{"formula": "laffittite (AgHgAsS₃)", "case": "biaxially strained by -3% in the (001) plane", "xc": "DFT (PBEsol)", "strain energy per atom [meV/atom]": 9.853, "average of the two in-plane principal stresses (tension taken as positive) [GPa]": -2.355}
{"formula": "ScSb₃SeTe₅", "sg": "Cm, no. 8", "xc": "PBE+D3(BJ)", "average distance from the Sc site to its 3 nearest neighbors [Å]": 2.741}